First-principles data

With r2SCAN+rVV10, we obtain for an N atom (bonded to 2 C and W, and to Ir of the surface; one of 2 alike) of intact adsorbed W(NtBu)2(NMe2)2 on clean Ir(111) surface (surface coverage 0.63 nm⁻²) a bond length N-C of 1.47 Å, a bond length N-W of 2.22 Å, a bond length N-Ir (to the surface) of 2.13 Å and a height above the adsorbate-free surface's top heavy atom of 2.2 Å. With PBEsol on HSE06 geometries, we obtain for Au on Si's site next to Ge on Si's site in diamond cubic Si (space group Fd-3m) (charge 0, spin 3/2, about C3v symmetry, nucleus: Ge with 3 Si at 2.38 Å and 1 Au at 2.52 Å, part of the defect, 2.52 Å from the atom with the most spin) (remark: the ground state is unsure) a net spin on the atom (in its Voronoi cell) of 0.245 electrons. Calculations on the ALD surface step HI* + F* → HF* + I* on Ru(0001) with 11.8 nm⁻² of preadsorbed F (1.02 nm² surface supercell) with harmonic transition-state theory on rev-vdW-DF2 (remark: this method missed its lab check on clean surfaces' barriers; an adsorbed state may be short-lived; the barrier may be far too high, as the top wasn't joined to the reactant; a lower path, on which other bonds change too, may exist; no saddle, as the path falls straight to the products) yield a log10 of the backward rate constant in s⁻¹ (300 °C, per site at unit coverages) of -7.3. Calculations on the reaction Ni(CH3N(CH3)CH2C(CH3)O)(dmap)* → Ni(dmap)* + CH3N(CH3)CH2C(CH3)O* on Al-terminated NiAl(100) (dmap: 1-dimethylamino-2-propoxide) with harmonic transition-state theory on r2SCAN+rVV10//rev-vdW-DF2 (remark: the same calculation in rev-vdW-DF2 missed its lab check on barriers; close to its periodic image, so may depend on the cell's size; an earlier saddle may be higher) yield a log10 of the forward rate constant in s⁻¹ (200 °C) of 6.9, a log10 of the forward rate constant in s⁻¹ (300 °C) of 8.0 and a log10 of the forward rate constant in s⁻¹ (400 °C) of 8.8.